At the transition-state theory on optB88-vdW//r2SCAN+rVV10 level, the reaction OH* + Si(OH)(OtBu)3 → C12H27O4Si* + H2O (Si(OH)(OtBu)3 = tris(tert-butoxy)(hydroxy)silane) on a-SiO2 (4.1 OH/nm²) (at a gas pressure of 10 Pa, in a 1.45 nm² simulation cell) (remark: r2SCAN+rVV10 missed its lab check on sticking probabilities; one patch of a glass that a learned potential made; the slab has a lower form; with estimated vibrations) shows a log10 of the net rate per site in s⁻¹, ignoring competing reactions (150 °C) of -4.8, a log10 of the net rate per site in s⁻¹, ignoring competing reactions (250 °C) of -1.5, a log10 of the net rate per site in s⁻¹, ignoring competing reactions (350 °C) of -0.5 and a log10 of the net rate per site in s⁻¹, ignoring competing reactions (450 °C) of -0.9.
At the transition-state theory on HSE06-D3(BJ)//r2SCAN+rVV10 level, the reaction N-H* + Mo(MeCp)(CO)2(NO) → N-Mo(CO)2(NO)* + MeCpH (Mo(MeCp)(CO)2(NO) = dicarbonyl(methylcyclopentadienyl)(nitrosyl)molybdenum) at a full inhibitor layer of acetylacetone (enol) (bound by Hacac + NH2* → C5H7O2* + NH3; 3.4 per nm²), less one molecule per cell, on a-Si3N4 surface bearing 4.3 NH2 groups and 4.3 NH groups per nm² (at a gas pressure of 10 Pa, in a 1.16 nm² simulation cell) (remark: not checked against measurements; an unconfirmed saddle; its edge-sharing tetrahedra may be unusually reactive; one patch of a glass that a learned potential made; the separated products may be too high; the slab has a lower form; with estimated vibrations) shows a log10 of the net rate per site in s⁻¹, ignoring competing reactions (150 °C) of -24.1, a log10 of the net rate per site in s⁻¹, ignoring competing reactions (250 °C) of -19.9 and a log10 of the net rate per site in s⁻¹, ignoring competing reactions (350 °C) of -17.1.
At the transition-state theory on r2SCAN+rVV10 level, the reaction Ru(tmm)(CO)3 → C7H5O3Ru* + H* (by C-H scission; Ru(tmm)(CO)3 = tricarbonyl(trimethylenemethane)ruthenium) at a full inhibitor layer of 1,2,4-triazole (bound by triazole → C2H3N3*; 3.8 per nm²), less one molecule per cell, on Ru(0001) (clean surface) (at a gas pressure of 10 Pa, in a 1.57 nm² simulation cell) (remark: not checked against measurements; assumes that the H is carried off; from a constrained structure, not a true saddle; the inhibitors move aside, over an unknown barrier; the top may be a constrained point on the way into the layer; with estimated vibrations) shows a log10 of the net rate per site in s⁻¹, ignoring competing reactions (150 °C) of 4.2, a log10 of the net rate per site in s⁻¹, ignoring competing reactions (250 °C) of 4.2 and a log10 of the net rate per site in s⁻¹, ignoring competing reactions (350 °C) of 4.1.
At the transition-state theory on r2SCAN+rVV10 level, the reaction InMe3 → InMe2* + Me* (InMe3 = trimethylindium) at a full inhibitor layer of butanethiol (bound by BuSH → C4H9S* + ½ H2; 5.9 per nm²), less one molecule per cell, on Mo(110) (clean surface) (at a gas pressure of 10 Pa, in a 1.54 nm² simulation cell) (remark: not checked against measurements; from a constrained structure, not a true saddle; other bonds change too; the inhibitors move aside, over an unknown barrier; the top may be a constrained point on the way into the layer; with estimated vibrations) shows a log10 of the net rate per site in s⁻¹, ignoring competing reactions (150 °C) of -4.5, a log10 of the net rate per site in s⁻¹, ignoring competing reactions (250 °C) of -3.9 and a log10 of the net rate per site in s⁻¹, ignoring competing reactions (350 °C) of -3.5.
At the transition-state theory on r2SCAN+rVV10 level, the reaction [C4H9S]* + MoCl5 → Cl* + [C4H9S]MoCl4 at a full inhibitor layer of butanethiol (bound by BuSH + OH* → C4H9S* + H2O; 5.7 per nm²) on wurtzite CoO(0001) with 5.7 bridging OH per nm² (a model of cobalt's native oxide) (1.40 nm² cell, gas at 10 Pa) (remark: not checked against measurements; a higher saddle may lie on the way; from a constrained structure, not a true saddle; in the adsorbed product the ligand only bridges to the surface; its electronic state is in doubt; other bonds change too; the separated products may be too high; with estimated vibrations) shows a log10 of the net rate per site in s⁻¹, ignoring competing reactions (250 °C) of -11.2, a log10 of the net rate per site in s⁻¹, ignoring competing reactions (400 °C) of -8.8 and a log10 of the net rate per site in s⁻¹, ignoring competing reactions (550 °C) of -7.2.
According to transition-state theory on HSE06-D3(BJ)//r2SCAN+rVV10, the reaction [C2F3O2]* + MoO2Cl2 → Cl* + [C2F3O2]MoO2Cl* at a full inhibitor layer of CF3COOH (bound by CF3COOH + OH* → C2O2F3* + H2O; 3.6 per nm²) on amorphous Al2O3 with 7.2 OH per nm² (1.11 nm² cell, gas at 10 Pa) (remark: not checked against measurements; a chelated product may be lower; one patch of a glass that a learned potential made; other bonds change too; the product can fall back, so it assumes a further step that takes 1 s; the slab has a lower form; with estimated vibrations) has a log10 of the net rate per site in s⁻¹, ignoring competing reactions (250 °C) of -16.8, a log10 of the net rate per site in s⁻¹, ignoring competing reactions (400 °C) of -16.1 and a log10 of the net rate per site in s⁻¹, ignoring competing reactions (550 °C) of -15.7.
According to transition-state theory on optB88-vdW//r2SCAN+rVV10, the reaction HfCl4 → HfCl3* + Cl* at a full inhibitor layer of pivalic acid (bound by tBuCOOH → C5H9O2* + ½ H2; 3.4 per nm²) on bare Cu(111) (1.48 nm² cell, gas at 10 Pa) (remark: not checked against measurements; from a constrained structure, not a true saddle; the inhibitors move aside, over an unknown barrier; the top may be a constrained point on the way into the layer; with estimated vibrations) has a log10 of the net rate per site in s⁻¹, ignoring competing reactions (150 °C) of -11.2, a log10 of the net rate per site in s⁻¹, ignoring competing reactions (250 °C) of -9.2 and a log10 of the net rate per site in s⁻¹, ignoring competing reactions (350 °C) of -7.8.
At the transition-state theory on rev-vdW-DF2//r2SCAN+rVV10 level, the reaction [C2H5O]* + MoO2Cl2 → Cl* + [C2H5O]MoO2Cl at a full inhibitor layer of ethanol (bound by EtOH → C2H5O* + ½ H2; 5.4 per nm²) on Co(0001) (clean surface) (at a gas pressure of 10 Pa, in a 1.47 nm² simulation cell) (remark: not checked against measurements; from a constrained structure, not a true saddle; the adsorbed precursor is ionized, so this holds only at about one per cell; the separated products may be too high; the top may be a constrained point on the way into the layer; with estimated vibrations) shows a log10 of the net rate per site in s⁻¹, ignoring competing reactions (250 °C) of -0.8, a log10 of the net rate per site in s⁻¹, ignoring competing reactions (400 °C) of -0.6 and a log10 of the net rate per site in s⁻¹, ignoring competing reactions (550 °C) of -0.4.
According to transition-state theory on r2SCAN+rVV10, the reaction O-H* + Ru(tmm)(CO)3 → O-Ru(CO)3(tmm·H)* (Ru(tmm)(CO)3 = tricarbonyl(trimethylenemethane)ruthenium) at a full inhibitor layer of acetylacetone (enol) (bound by Hacac + OH* → C5H7O2* + H2O; 3.1 per nm²) on amorphous Ta2O5 with 4.7 OH per nm² (1.27 nm² cell, gas at 10 Pa) (remark: not checked against measurements; one patch of a glass that a learned potential made; the product can fall back, so it assumes a further step that takes 1 s; the slab has a lower form; with estimated vibrations) has a log10 of the net rate per site in s⁻¹, ignoring competing reactions (150 °C) of -15.8, a log10 of the net rate per site in s⁻¹, ignoring competing reactions (250 °C) of -15.5 and a log10 of the net rate per site in s⁻¹, ignoring competing reactions (350 °C) of -15.3.
According to transition-state theory on ωB97M-V//r2SCAN+rVV10, the reaction O-H* + MoO2Cl2 → O-MoOCl2(OH)* on amorphous TiO2 with 4.1 OH per nm² (1.46 nm² cell, gas at 10 Pa) (remark: r2SCAN+rVV10 missed its lab check on sticking probabilities; a lower path may exist; one patch of a glass that a learned potential made; the product can fall back, so it assumes a further step that takes 1 s; with estimated vibrations) has a log10 of the net rate per site in s⁻¹, ignoring competing reactions (150 °C) of -3.4, a log10 of the net rate per site in s⁻¹, ignoring competing reactions (250 °C) of -3.3, a log10 of the net rate per site in s⁻¹, ignoring competing reactions (350 °C) of -5.0 and a log10 of the net rate per site in s⁻¹, ignoring competing reactions (450 °C) of -6.2.
According to transition-state theory on r2SCAN+rVV10, the reaction Hf(NEtMe)4 → HfC12H32N4(H)* (in which the surface's O-H bond parts, with what it took from the surface in brackets; Hf(NEtMe)4 = tetrakis(ethylmethylamido)hafnium) at a full inhibitor layer of trimethoxy(propyl)silane (bound by Si(nPr)(OMe)3 + H* → SiC5H13O2* + CH4O; 2.5 per nm²) on a-HfO2 (6.7 OH/nm²) (at a gas pressure of 10 Pa, in a 1.19 nm² simulation cell) (remark: not checked against measurements; an unconfirmed saddle; one patch of a glass that a learned potential made; other bonds change too; the product can fall back, so it assumes a further step that takes 1 s; with estimated vibrations) has a log10 of the net rate per site in s⁻¹, ignoring competing reactions (150 °C) of -23.3, a log10 of the net rate per site in s⁻¹, ignoring competing reactions (250 °C) of -22.7 and a log10 of the net rate per site in s⁻¹, ignoring competing reactions (350 °C) of -22.3.
At the transition-state theory on r2SCAN+rVV10 level, the reaction HfCp(NMe2)3 → Hf(C5H5)(NMe2)2* + NMe2* (HfCp(NMe2)3 = (cyclopentadienyl)tris(dimethylamido)hafnium) at a full inhibitor layer of butylphosphonic acid (bound by BuPO3H2 → PC4H10O3* + ½ H2; 5.4 per nm²), less one molecule per cell, on bare W(110) (1.48 nm² cell, gas at 10 Pa) (remark: not checked against measurements; a surface atom is drawn up, over an unknown barrier; from a constrained structure, not a true saddle; the final products' energy is unknown; the inhibitors move aside, over an unknown barrier; the reference layer relaxed to a lower form; with estimated vibrations) shows a log10 of the net rate per site in s⁻¹, ignoring competing reactions (150 °C) of -119.0, a log10 of the net rate per site in s⁻¹, ignoring competing reactions (250 °C) of -97.6 and a log10 of the net rate per site in s⁻¹, ignoring competing reactions (350 °C) of -83.1.
According to transition-state theory on ωB97M-V//r2SCAN+rVV10, the reaction Si-H* + BuSH → Si-SBu* + H2 (BuSH = butanethiol) on H/Si(110) (1 H on each first-layer Si) (at a gas pressure of 10 Pa, in a 1.25 nm² simulation cell) (remark: r2SCAN+rVV10 missed its lab check on sticking probabilities; with estimated vibrations) has a log10 of the net rate per site in s⁻¹, ignoring competing reactions (150 °C) of -20.4, a log10 of the net rate per site in s⁻¹, ignoring competing reactions (250 °C) of -16.6, a log10 of the net rate per site in s⁻¹, ignoring competing reactions (350 °C) of -14.0 and a log10 of the net rate per site in s⁻¹, ignoring competing reactions (450 °C) of -12.1.
At the transition-state theory on r2SCAN+rVV10 level, the reaction Ru(chd)(CO)3 → Ru(chd)(CO)2* + CO (Ru(chd)(CO)3 = tricarbonyl(1,3-cyclohexadiene)ruthenium) on TiN(111), with a full layer of O in the places of the next N, and H on one O in three (0.93 nm² cell, gas at 10 Pa) (remark: this method missed its lab check on sticking probabilities) shows a log10 of the net rate per site in s⁻¹, ignoring competing reactions (150 °C) of -10.3, a log10 of the net rate per site in s⁻¹, ignoring competing reactions (250 °C) of -8.3, a log10 of the net rate per site in s⁻¹, ignoring competing reactions (350 °C) of -6.9 and a log10 of the net rate per site in s⁻¹, ignoring competing reactions (450 °C) of -5.8.